r²SCAN0 run on Ba27O26Se (Fm-3m), no spin finished: energy of formation = -2.71 eV per atom
r²SCAN+rVV10 run on BaGe3 (I4/mmm) finished: energy of formation = -0.37 eV per atom
r²SCAN+rVV10 run on BaIn2Te4 (Cccm) finished: energy of formation = -0.96 eV per atom
r²SCAN run on CN2Ti3 (Immm) finished: energy of formation = -1.66 eV per atom
HSE06+D3 run on BiIrSe (P213) finished: energy of formation = -0.48 eV per atom
r²SCAN run on N5TiZr4 (C2/m) finished: energy of formation = -1.91 eV per atom
r²SCAN+rVV10 run on Ca2O4Sn (Pbam) finished: energy of formation = -2.81 eV per atom
r²SCAN+rVV10 run on Sc6TeSe3 (P21/m) finished: energy of formation = -1.31 eV per atom
r²SCAN+rVV10 run on SrNb2O6 (Pm-3) finished: energy of formation = -3.09 eV per atom
r²SCAN run on Pt (Fm-3m), spin polarization neglected finished: energy of formation = 0.00 eV per atom
r²SCAN run on GaNd4Ni3 (Pmm2) finished: energy of formation = -0.35 eV per atom
r²SCAN run on Al2GaSb3 (Cc) finished: energy of formation = -0.26 eV per atom
r²SCAN run on AgP2 (P21/c) finished: energy of formation = -0.05 eV per atom [lab value: formation enthalpy = -44.3 kJ/mol]
r²SCAN+U run on sanmartinite (O4WZn) finished: energy of formation = -2.09 eV per atom [lab value: formation enthalpy = -294.6 kcal/mol, or -2.129 eV/atom (sanmartinite, 298 K)]
r²SCAN run on O24Ti15V (P1) finished: energy of formation = -3.14 eV per atom
HSE run on La8MoO24Sc7 (P-1) finished: energy of formation = -3.55 eV per atom
r²SCAN run on Au2ZnGa2 (P63/mmc) finished: energy of formation = -0.19 eV per atom
r²SCAN run on CrN3Sr3 (P63/m) finished: energy of formation = -0.98 eV per atom
r²SCAN+D4 run on GeRhTe4 (C2/m) finished: energy of formation = -0.23 eV per atom
r²SCAN+U run on Mn3O8Zn2 (P4332) finished: energy of formation = -1.82 eV per atom
r²SCAN+U run on Li2O9Si2V2 (Pbcn) finished: energy of formation = -2.72 eV per atom
r²SCAN+rVV10 run on Ge2Se6Si (C2/c) finished: energy of formation = -0.33 eV per atom
r²SCAN run on Ag24FeP23S24 (Cm) finished: energy of formation = -0.15 eV per atom
r²SCAN run on La4O9Ra3 (Cc) finished: energy of formation = -3.21 eV per atom